Computed values

1. Sc₄SiS₂ (No. 12): r2SCAN meta-GGA net magnetic moment 0.00 μB/atom
2. CuSbTe₂ (copper antimony ditelluride) (No. 62): r2SCAN+rVV10 net magnetic moment 0.00 μB/atom
3. CuAlSnSe4 (I-4), temperature: 300: Boltzmann equation in the hybrid HSE06 mean lattice thermal conductivity at 300 K by the Boltzmann equation in HSE06 4.77 W/(m K), lattice thermal conductivity in its worst direction at 300 K by the Boltzmann equation in HSE06 4.19 W/(m K), ratio of the best direction's lattice thermal conductivity to the worst's at 300 K by the Boltzmann equation in HSE06 1.42, mean width of the phonons, as a share of their frequency, at 300 K by the Boltzmann equation in HSE06 1.57 %
4. Al4SnS8 (R3m): HSEsol electronic permittivity 5.96, lowest optical vibration at Γ 81 cm⁻¹, highest vibration at Γ, with the longitudinal shift 490 cm⁻¹
5. Mg₂Pd₆P(011) surface (No. 71): r2SCAN meta-GGA work function 4.89 eV
6. Sb₅O₇I (No. 34): an independent-particle absorption spectrum (r2SCAN, shifted to HSE06's gap) calculated height of the onset of absorption above the band gap 0.10 eV, birefringence at 589 nm 0.052, refractive index at 589 nm 2.22; vs experiment: Sb5O7I (2MA (beta), Pc): size of the birefringence = 0.035 (at 632.8 nm, 298 K, in the a-c plane); Sb5O7I (2MC (alpha), P21/c): refractive index = 2.3 (n2, second main vibration direction in the a-c plane)
7. Ni3O(OH)4 (Pnma), (101) surface: r2SCAN meta-GGA ionization energy 3.08 eV
8. 2H-tantalum disulfide, wavelength: 800, thickness: 10: r2SCAN meta-GGA contrast of the reflectance between polarisations at 800 nm 6 points